r2SCAN+rVV10 predicts that SiH2 adsorbed on amorphous SiO2 with 4.1 OH per nm² (coverage 0.69 per nm², intact) (remark: this method missed its lab check; one small patch, and a learned potential made the glass; the surface is metastable, as it has a lower form; at best metastable, as a reacted form is lower in r2SCAN+rVV10) has an adsorption energy (negative if bound) of -1.31 eV.